First-principles data

A surface C atom (bonded to 3 H, and to S of the adsorbate; 1.2 Å below the adsorbate-free surface's top heavy atom) beside reacted atomic S (turned into CH3S (with CH3 from the slab, on Si)) on α-cristobalite SiO2(101) slab terminated by 2.4 Me3SiO and 2.4 OH groups per nm² of surface (surface concentration Γ = 0.61 nm⁻²) was studied in HSE06 ΔSCF on r2SCAN+rVV10 geometries (remark: its lab check passed, but had no case like this; one of several forms of this termination; other products may be lower), where its core-level C 1s binding energy (from the vacuum level of the adsorbate-free surface, calibrated to one measured line) equals 289.92 eV. Within PBEsol ΔSCF on r2SCAN+rVV10 geometries, a C atom (in C5H5; bonded to H and 2 C, and to Si of the surface) of reacted MgCp2 (split into C5H5Mg (on N and Si) and C5H5 (on Si)) on β-Si3N4 (0001) surface without adsorbates (surface concentration Γ = 0.67 nm⁻²) (remark: its lab check passed, but had no case like this; the surface is metastable, as it has a lower form; other products may be lower) is found to have a core-level C 1s binding energy (from the vacuum level of the adsorbate-free surface, calibrated to one measured line) of 289.65 eV. Within HSE06 ΔSCF on r2SCAN+rVV10 geometries, a C atom (bonded to H, O and 2 C; one of 4 alike) of intact adsorbed Ti(OiPr)4 on hydroxyl-covered monoclinic HfO2(-111) with OH densities of 2.3 nm⁻² (terminal) and 2.3 nm⁻² (bridging) (surface concentration Γ = 0.57 nm⁻²) (remark: its lab check passed, but had no case like this) is found to have a core-level C 1s binding energy (from the vacuum level of the adsorbate-free surface, calibrated to one measured line) of 291.25 eV.